When Bi2FeAlO6 in R3, No. 146 is calculated with r2SCAN+U, the nearest neighbours (Al–O) is 1.88 Å, the nearest neighbours (Fe–O) is 1.95 Å and the nearest neighbours (Bi–O) is 2.28 Å.